When tetragonal AlZnSm2 (space group P4/mmm) is calculated with HSE06, the magnetic moment is 2.74 μB per atom.